| compound | case | theory | remark | log10 k (k in s⁻¹) at 200 °C | log10 k (k in s⁻¹) at 300 °C | log10 k (k in s⁻¹) at 400 °C |
|---|---|---|---|---|---|---|
| outward O diffusion at RhAl(110) (Al/Rh termination) | oxygen at 1.3 atoms/nm², resurfacing from the most favorable site at most 2.15 Å deep to the most favorable surface site | BEEF-vdW + harmonic transition-state theory on rescaled rev-vdW-DF2 geometries and vibrations | not checked against measurements | 11.4 | 11.6 | 11.7 |
| near-surface diffusion of atomic F into the Mo(100) slab | 10.1 fluorine adatoms per square nanometer (8 per cell), all left on the surface but the most weakly bound, which moves from its best surface site to its best buried site no deeper than 2.15 Å | rev-vdW-DF2 + harmonic transition-state theory | not checked against measurements; a lower route may have been missed; the saddle leads to a state with another adatom moved | -34.0 | -25.9 | -20.2 |
| outward diffusion of F at the Si-terminated ZrSi2(021) surface | axes c < a < b, the most weakly bound atom of an adsorbed layer of 9.8 F atoms/nm² (6 per cell), with the others left on the surface, from its most stable site up to 2.58 Å deep to that on the surface | rev-vdW-DF2 + harmonic transition-state theory | not checked against measurements; metastable, as a structure with a displaced host atom lies lower; a whole plane shifted sideways, so it may depend on the slab's size; a lower minimum on the inner side makes the barrier from there higher; the saddle leads to a state with another adatom moved | -1.5 | 1.0 | 2.8 |
| N penetration into stepped Ru(10-15) | 4.9 nitrogen adatoms per square nanometer (5 per cell), all left on the surface but the most weakly bound, which moves from its best surface site to its best buried site no deeper than 2.15 Å | RPBE + harmonic transition-state theory on rescaled rev-vdW-DF2 geometries and vibrations | not checked against measurements; a lower route may have been missed | -4.9 | -1.8 | 0.4 |
| N diffusion into the Si-terminated TaSi2(10-12) surface | 4.9 nitrogen adatoms per square nanometer (5 per cell), all left on the surface but the most weakly bound, which moves from its best surface site to its best buried site no deeper than 2.15 Å | rev-vdW-DF2 + harmonic transition-state theory | not checked against measurements | 2.9 | 4.6 | 5.9 |
| inward diffusive transport of O at the mixed Al–Ru termination of RuAl(110) | O overlayer of areal density 5.3 nm⁻² (4 atoms per cell), most weakly held atom penetrating from its optimal site no more than 2.15 Å beneath the surface to its optimal site 2.15 to 4.3 Å beneath it, remainder left adsorbed | BEEF-vdW + harmonic transition-state theory on rescaled rev-vdW-DF2 geometries and vibrations | not checked against measurements | -6.0 | -2.7 | -0.4 |
| phosphorus outdiffusion at the niobium (110) surface | 1.6 P/nm², subsurface (2.15–4.3 Å) → surface, most stable sites | BEEF-vdW + harmonic transition-state theory on rescaled rev-vdW-DF2 geometries and vibrations | not checked against measurements | -2.2 | 0.4 | 2.3 |
| inward N diffusion at the C54 TiSi2(131) surface with Si/Ti termination | axes a < b < c, the most weakly bound atom of an adsorbed layer of 9.5 N atoms/nm² (7 per cell), with the others left on the surface, from its most stable site up to 2.15 Å deep to that 2.15 to 4.3 Å deep | r²SCAN+rVV10 + harmonic transition-state theory on rescaled rev-vdW-DF2 geometries and vibrations | not checked against measurements; the layer reconstructs the surface, and other reconstructions may be lower | -10.1 | -6.1 | -3.2 |